Be2CdMg2Te5 (P2_1), phosphorus dopant on a tellurium site
functional: r²SCAN+rVV10, against HSE06's band edges
phosphorus acceptor depth relative to the valence band edge: 0.54 eV
deepest defect energy level (above the VBM or below the CBM, whichever is closer): 0.54 eV